Computed values

crystal  case  method  remark  core-level Hf 4f7/2 binding energy (from the vacuum level of the adsorbate-free surface, calibrated to one measured line) [eV]
aminated m-HfO₂(001) surface with bridging NH₂ and bridging OH coverages of 3.8 and 3.8 nm⁻², respectively  surface Hf atom (bonded to 5 O and N, and to O of the adsorbate; 1.2 Å below the adsorbate-free surface's top heavy atom) beside reacted hexafluoroacetylacetone (enol) (split into C5HF6O2 (on Hf) and H (on O)), adsorbed at a surface density of 0.95 × 10¹⁴ per cm²  HSE06 ΔSCF on r²SCAN+rVV10 geometries  its lab check passed, but had no case like this; the surface is metastable, as it has a lower form; its calibration, in a metal, may not carry over; other products may be lower; less sure for a transition metal in a compound  21.07